Compound & Symmetry & System & Functional & Remark & Surface energy [J/m²] \\
\hline
MnPtGe(11-20) slab & P-6m2 & 6.4-Å-thick slab & MACE-MPA-0 (machine-learned potential) & - & 1.21 \\
SrCoNiP$_{2}$(100) slab & I-4m2 & 5.7-Å-thick slab & MACE-MPA-0 (machine-learned potential) & - & 1.24 \\
La$_{2}$NiAgZn(001) slab & P2$_{1}$/m & 6.9-Å-thick slab & SG4 & doubtful: it includes the strain energy of another functional's geometry & 0.85 \\
CaZn$_{2}$Sn$_{2}$(100) slab & I4/mmm & 6.7-Å-thick slab & DFT (r2SCAN) & - & 0.59 \\
Sb4SeTe5 & Imm2 & (100) surface, 6.5 Å film & r2SCAN+D4 & doubtful: it includes the strain energy of another functional's geometry & 0.29 \\
Ca$_{2}$Ir$_{2}$InSn$_{3}$(010) slab & Cm & 8.7-Å-thick slab & DFT (r2SCAN) & - & 1.15 \\
NaAcTe$_{2}$(11-20) slab & R-3m & 7.1-Å-thick slab & N12-SX & doubtful: it includes the strain energy of another functional's geometry & 0.61 \\
Zr$_{2}$AuAg(110) slab & P4/mmm & 6.5-Å-thick slab & hybrid DFT (HSE06) & doubtful: it includes the strain energy of another functional's geometry & 1.39 \\
SrAu$_{3}$Si$_{2}$(100) slab & C2/m & 7.3-Å-thick slab & HISS & doubtful: it includes the strain energy of another functional's geometry & 0.82 \\
LaSc$_{5}$Al$_{4}$(101) slab & P4/mmm & 13.2-Å-thick slab & DFT-PBEsol & - & 1.50 \\
aluminium orthovanadate(110) slab & Cmcm & 9.1-Å-thick slab & DFT-PBEsol & - & 1.41 \\
AgAl6 & R-3m & (11-20) surface, 7.2 Å film & PET-MAD-S 1.6 (machine-learned potential) & - & 1.08 \\
V$_{5}$Ge(100) slab & Cmmm & 10.3-Å-thick slab & HISS & doubtful: it includes the strain energy of another functional's geometry & 2.86 \\
KMoPO$_{5}$Cl(100) slab & P4/nmm & 6.4-Å-thick slab & DFT (r2SCAN) & - & 0.21 \\
Ti$_{2}$Co$_{3}$Ge(10-10) slab & P6$_{3}$/mmc & 8.3-Å-thick slab & SevenNet-0 (machine-learned potential) & - & 2.06 \\
AgAl & P4/mmm & (100) surface, 10.0 Å film & EAM (force field) & - & 1.09 \\
Pb4GeTe5 & I4 & (110) surface, 14.2 Å film & PET-MAD-S 1.6 (machine-learned potential) & - & 0.27 \\
MgLa$_{2}$Y(110) slab & P4mm & 7.8-Å-thick slab & r2SCAN+D3(BJ) & - & 0.97 \\
CaRhBi(010) slab & Pnma & 9.3-Å-thick slab & PET-OMAD-S (machine-learned potential) & - & 0.72 \\
ZrAgZn$_{2}$(110) slab & Fm-3m & 9.0-Å-thick slab & DFT-PBEsol & - & 1.47 \\
TaOsSb(110) slab & F-43m & 8.7-Å-thick slab & DFT (r2SCAN) & - & 2.12 \\
CoPdNi$_{3}$(11-20) slab & R3m & 6.3-Å-thick slab & DFT (LDA) & doubtful: it includes the strain energy of another functional's geometry & 2.76 \\
Hf$_{2}$N$_{2}$O(100) slab & C2/m & 17.7-Å-thick slab & DFT (r2SCAN) & - & 1.83 \\
PdSe & R3m & (11-20) surface, 10.6 Å film & DFT-PBEsol & - & 0.57 \\
Nb$_{2}$Ru$_{3}$Al(110) slab & P4/mmm & 8.8-Å-thick slab & optB86b-vdW & doubtful: it includes the strain energy of another functional's geometry & 2.37 \\
V5Mn6Si & Cmmm & (010) surface, 18.0 Å film & DFT (r2SCAN) & doubtful & 2.36 \\
Ca2SF2 & P-3m1 & (10-11) surface, 9.0 Å film & DFT-PBEsol & - & 1.25 \\
Rh2CoSn & I4/mmm & (100) surface, 8.0 Å film & PET-OMat-S (machine-learned potential) & - & 1.63 \\
SrCa$_{2}$In$_{2}$Ge(010) slab & Cmcm & 17.5-Å-thick slab & DFT (r2SCAN) & - & 0.45 \\
Ca$_{5}$PdAg$_{4}$(101) slab & P4/mmm & 14.1-Å-thick slab & PET-OMat-S (machine-learned potential) & - & 0.65 \\
CsMgTlCl$_{6}$(11-20) slab & P312 & 9.9-Å-thick slab & DFT (LDA) & doubtful: it includes the strain energy of another functional's geometry & 0.29 \\
PbSnSSe(11-20) slab & R3m & 10.5-Å-thick slab & DFT (LDA) & doubtful: it includes the strain energy of another functional's geometry & 0.58 \\